Calculated properties

The (0 0 1) surface plane of orthorhombic NiSi (nickel monosilicide) in Pmmn, orthorhombic (9.4-Å-thick slab) was studied in DFT (r2SCAN), where its work function equals 4.61 eV. Experiment gives NiSi (Pnma) a work function of 4.82 eV.
Within DFT (r2SCAN), the neutral H vacancy in hexagonal ZnCaPH in P6$_{3}$mc, hexagonal (32-atom host supercell) is found to have a net spin moment of the cell of 1 μB and a largest spin moment on one atom of 0.102 μB.
Within r2SCAN+D3(BJ), a two-dimensional structure of monoclinic Pt$_{2}$HfS$_{2}$Se$_{4}$ in C2/m, monoclinic (2-layer) is found to have an electron affinity of 4.66 eV.
Within optB88-vdW, MgAg2SnS4 in P-42m is found to have a calculated widest gap near the Fermi level of 0.534 eV and a calculated gap between filled and empty levels of 0.534 eV.
Within DFT (PBEsol), Ni substituting for Zn (site 3 of 3) in MgLa2Zn4Si3 in P-4m2 (12.5% Ni) (remark: doubtful) is found to have a density of states within about 0.4 eV of the Fermi level of 0.284 states/eV per atom.
a (11$\bar{2}$0)-oriented rhombohedral PdSrF$_{6}$ surface in R$\bar{3}$m, rhombohedral (10.9-Å-thick slab) was studied in r2SCAN+rVV10, where its calculated smallest direct gap equals 2.222 eV.
a (11$\bar{2}$0)-oriented rhombohedral Ni$_{3}$Ba surface in R$\bar{3}$m, rhombohedral (6.1-Å-thick slab) was studied in DFT (r2SCAN), where its net magnetic moment equals 0.44 μB per atom.
Within hybrid DFT (HSE06), orthorhombic FeRuSi in Cmcm, orthorhombic (remark: doubtful) is found to have a formation energy of -0.44 eV per atom.
Within hybrid DFT (HSE06), cubic AlCuRhTi in F$\bar{4}$3m, cubic is found to have a density of states within about 0.4 eV of the Fermi level of 0.558 states/eV per atom.
Within DFT-LDA, orthorhombic AlMoSr$_{4}$O$_{8}$ in Cmmm, orthorhombic (remark: doubtful: differences from other cells or methods may come from unequal k-meshes, smearings or other settings) is found to have a largest spin moment on one atom of 0.599 μB.
orthorhombic BiIn$_{2}$S in Fddd, orthorhombic was studied in AM05, where its density of states within about 0.4 eV of the Fermi level equals 0.318 states/eV per atom.
orthorhombic ZnGeSbP in I2$_{1}$2$_{1}$2$_{1}$, orthorhombic was studied in mBEEF, where its mean electron effective mass equals 0.05 electron masses.
Within DFT (r2SCAN), the (100) surface of MgCu2SiS4 in I-42m (5.4 Å film) is found to have an electron affinity of 4.06 eV.
As incorporated on the Si sublattice in tetragonal AlCuBaSi$_{2}$ in I$\bar{4}$m2, tetragonal (1 out of 10) was studied in DFT (r2SCAN), where its lattice constant a equals 4.307 Å, its lattice constant c equals 10.89 Å, its mean distance from the doped site to its 5 nearest neighbours equals 2.750 Å and its change in volume per atom equals 1.822 %.
A neutral Te interstitial in Mo2S3Te in P2/m (24-atom cell, from the pure elements) was studied in DFT-LDA (remark: doubtful: it includes the strain energy of another functional's geometry), where its formation energy equals 1.69 eV.
The (11-20) surface of CuPt-ordered Ga2PAs in R3m (7.8 Å film) was studied in DFT-LDA, where its surface energy equals 0.86 J/m².